{"formula": "InGaZnO4", "sg": "R3m", "xc": "CHGNet 0.3.0 (machine-learned potential)", "remark": "without LO-TO splitting", "maximum zone-center phonon frequency (no LO-TO splitting) [cm⁻¹]": 569}
{"formula": "rhombohedral ordered Cd0.4Zn0.6S", "sg": "No. 160", "case": "-3% (11-20) biaxial strain", "xc": "WC", "harmonic mean of the directional hole effective masses [m₀]": 0.452, "elastic strain energy [meV per atom]": 12.35, "mean in-plane normal stress in the tension-positive convention [GPa]": -2.945}
{"formula": "GeSiO4", "sg": "Cmmm", "case": "-2% biaxial strain in the (100) plane", "xc": "DFT (PBEsol)", "mean atomic volume [Å³/atom]": 8}
{"formula": "fluorite-type BaCl2", "case": "uniaxial strain ∥ [001]: -0.75%", "expt.": "unstrained BaCl2 (Pnma): static permittivity = 11.4 (293 K, anhydrous)", "xc": "DFT (PBE)", "static relative permittivity": 8}
{"formula": "Mg2CdZnSe4", "sg": "P4mm", "xc": "r2SCAN meta-GGA", "remark": "doubtful: it includes the strain energy of another functional's geometry", "E_form [eV/atom]": -1.0}
{"formula": "tetragonal CsSr2V3O10", "sg": "No. 123", "xc": "PBE+U", "cell parameter a [angstrom]": 3.780, "lattice constant c [angstrom]": 15.31}
{"formula": "orthorhombic MnSeO4", "sg": "No. 63", "case": "alternating spin-up and spin-down (001) planes", "xc": "HSE06 hybrid DFT", "remark": "doubtful: the step to a band edge, which was taken from another method's bands, may not hold here", "theoretical bandgap energy [eV]": 3.4}
{"formula": "monoclinic Ge2Sb2SeTe4", "sg": "No. 8", "case": "-3% (010) biaxial strain", "xc": "MACE-MPA-0 (machine-learned potential)", "elastic strain energy [meV per atom]": 6.499, "mean in-plane normal stress in the tension-positive convention [GPa]": -1.165}
{"formula": "monoclinic CuZr", "sg": "No. 8", "xc": "r2SCAN meta-GGA", "DOS within ~0.2 eV of EF [states/eV per atom]": 0.884}
{"formula": "tetragonal LaAlS3", "sg": "No. 119", "xc": "DFT (PBE)", "remark": "doubtful", "harmonic mean of the directional hole effective masses [m₀]": 1.487}
{"formula": "cubic ErCuSn", "sg": "No. 216", "xc": "WC", "net magnetization [μ_B/atom]": 0.9}
{"formula": "C-type Gd2O3", "xc": "DFT (PBE)", "CBM effective mass [m₀]": 1.36}